K2OsO2Br2Cl2 (No. 69) by DFT-PBEsol (remark: doubtful: the cell and its end members may not have kept one structure) → mixing energy relative to K2OsO2Cl4 and K2OsO2Br4 in the I4/mmm structure 1.236 meV atom⁻¹